Calculated properties

1. CoGaSn (space group Ima2): DFT (LDA) (remark: doubtful: it includes the strain energy of another functional's geometry) mixing enthalpy with respect to I4/mcm CoSn2 and I4/mcm CoGa2 51.51 meV atom⁻¹